[PET-OMAD-S (machine-learned potential)] PbSc₃S₄ in Pm3̄m (remark: doubtful: the cell and its end members may not have kept one structure): ScS–PbS mixing energy (Fm3̄m endmembers as reference) = 219.8 meV atom⁻¹